Simulation summary

Calculations on Fe3GaSi2 (P4/mmm) with r2SCAN yield a D_calc of 7.65 g/cm3, a formation energy ΔEcp relative to the most competing phases of 80 meV atom⁻¹, an atomisation energy per atom of 4.51 eV atom⁻¹ and an electronic DOS g(EF) of 0.39 per eV per atom. With r2SCAN, we obtain for Ti4MoCo (Cmmm) (remark: 27% if the elements aren't told apart) a fraction of the Wulff shape covered by the predominant {hkl} family of 20 %. Calculations on the (311) surface of MnSc2S4 (Fd-3m) with r2SCAN yield a surface energy γ of 0.8 J/m^2. Calculations on a neutral tellurium vacancy (V_Te) in Ag2CuTaTe4 (P-42m) with r2SCAN+rVV10 yield a change in net magnetic moment per vacancy of 0.00 μB. Calculations on NaAu3Ge (Pa-3) with r2SCAN yield a ΔEf of -0.3 eV atom⁻¹. With HSE06, we obtain for GaZr7Mo8O32 (C2) a calculated E_gap of 1.5 eV. With LDA, we obtain for rock-salt ZrC (Fm-3m) a total magnetic moment per atom of 0.0 μ_B/atom. With r2SCAN, we obtain for an interstitial zinc atom (Zn_i) in hexagonal GdInO3 (remark: with the framework broken) a Zn–host binding energy for a single guest atom of -3.05 eV. With r2SCAN, we obtain for the (10-11) surface of Fe6Co (R-3m) a surface energy γ of 2.8 J/m^2. Calculations on a (101) slab of Cd2Sn2As3P (C2) with r2SCAN+rVV10 yield a semilocal ionization energy of 5.06 eV and an electron affinity (semilocal DFT) of 4.74 eV. With r2SCAN, we obtain for ScTaGe (I4/mmm) (remark: the magnetic order is undecided) a total magnetic moment per atom of 0.0 μ_B/atom. Calculations on Ca3Au2Bi2 (Cmmm) with r2SCAN+rVV10 yield a mean atomic volume of 26 Å³/atom.